Computed values

monoclinic InAlGa2TeSe3 in Cm, no. 8 / r2SCAN+D3(BJ) / volume per atom: 28 Å³ per atom